DFT results

LDA run on SrIrIn2 in Cmcm, (001) surface, 4.0 Å film (remark: doubtful: it includes the strain energy of another functional's geometry) finished: surface energy γ = 1.2 J m⁻²
PET-OMAD-S (machine-learned potential) run on Ti4MoIr3 in I4/mmm, (100) surface, 6.6 Å thick finished: surface energy γ = 2.4 J m⁻²
PBEsol run on ZrPdAg in I4mm, (100) surface, 8.7 Å thick finished: surface energy γ = 2.1 J m⁻²
PBEsol run on Au5Ag4 in I4/mmm, (100) surface, 4.3 Å thick finished: surface energy γ = 1.3 J m⁻²
PBEsol run on Sr3In2P4 in Pnnm, (001) surface, 4.3 Å thick finished: surface energy γ = 0.8 J m⁻²
r2SCAN run on Sc4FeRh3 in I4/mmm, (100) surface, 4.5 Å thick (remark: doubtful) finished: surface energy γ = 1.6 J m⁻²
r2SCAN run on SrMnTeO6 in P312, (11-20) surface, 5.1 Å thick finished: surface energy γ = 1.2 J m⁻²
GAM run on SrCuBi in P63/mmc, (11-20) surface, 4.6 Å thick (remark: doubtful: it includes the strain energy of another functional's geometry) finished: surface energy γ = 0.4 J m⁻²
HSE06 run on Cs2AgCuO4 in Amm2, (010) surface, 13.0 Å thick finished: surface energy γ = 0.2 J m⁻²
LDA run on Ti2VSi2Ge in Cmmm, (100) surface, 10.6 Å thick (remark: doubtful: it includes the strain energy of another functional's geometry) finished: surface energy γ = 1.9 J m⁻²
HSE06 run on potassium peroxide in Cmce, (110) surface, 7.2 Å thick finished: surface energy γ = 0.4 J m⁻²
vdW-DF3-opt2 run on TaNi2Al3 in P4/mmm, (110) surface, 4.0 Å thick (remark: doubtful: it includes the strain energy of another functional's geometry) finished: surface energy γ = 2.0 J m⁻²
HISS run on SnGe4Se4Te in R3m, (11-20) surface, 6.0 Å thick (remark: doubtful: it includes the strain energy of another functional's geometry) finished: surface energy γ = 0.3 J m⁻²
HSEsol+SOC run on Ir2Pt in I4/mmm, (100) surface, 8.2 Å thick (remark: doubtful: it includes the strain energy of another functional's geometry) finished: surface energy γ = 3.0 J m⁻²
LDA run on Al2PSb in I-42d, (110) surface, 8.2 Å thick (remark: doubtful: it includes the strain energy of another functional's geometry) finished: surface energy γ = 0.9 J m⁻²
PET-OMat-S (machine-learned potential) run on Cs2CdAsH in P21/m, (010) surface, 4.5 Å thick finished: surface energy γ = 0.2 J m⁻²